Simulation summary

crystal, symmetry, theory, result
UNb₂O₇, Cmcm, HSE, sizes of the largest moments within atomic spheres (U) 1.69 μB
CrO₃, Ama2, r2SCAN+rVV10, electron mass (along a) 4.5 m_e; electron mass (along b) 10 m_e; electron mass (along c) 17 m_e
ScWCr, Imma, r²SCAN, "sizes of spin moments (with spin-orbit coupling, Cr) 2.49 μB"
K₂InP₂S₇, C2/m, r2SCAN+rVV10, energy above hull 0.0 meV/atom; cohesive energy 3.60 eV/atom; density 2.62 g/cm³
Ra₂AmTaO₆, I4/m, r²SCAN, nearest neighbours (Ta–O) 2.00 Å; nearest neighbours (Am–O) 2.33 Å; nearest neighbours (Ra–O) 3.03 Å
Cs4MoF7, C2/m, r2SCAN+U, electron density of states mass 5.0 m_e; effective density of conduction states at 300 K 2.8e+20 per cm³; distance to the next conduction band of its spin 0.16 eV; hole density of states mass 24 m_e; effective density of valence states at 300 K 2.9e+21 per cm³; distance to the next valence band of its spin 0.38 eV
CsCeSn₂Br₈, P-1, r2SCAN+U, energy above hull 64 meV/atom; density 3.95 g/cm³
In₄SnBi, Pmmn, r²SCAN, states at Fermi level with spin-orbit coupling 0.48 per eV per atom
Y2CuIn8, P4/mmm, r²SCAN, states at the Fermi level 0.34 per eV per atom
Sc₃ZrRu, C2/m, r²SCAN, bulk modulus 78 GPa
LaMn2Al3, P6/mmm, r²SCAN, calculated band gap 0.00 eV
LaSn3Se6, P21/m, r2SCAN+rVV10, states at the Fermi level per eV per atom of its element (La 5d) 0.13; states at the Fermi level per eV per atom of its element (La 4f) 0.054; states at the Fermi level per eV per atom of its element (Sn 5s) 0.24; states at the Fermi level per eV per atom of its element (Sn 5p) 0.070; states at the Fermi level per eV per atom of its element (Se 4p) 0.26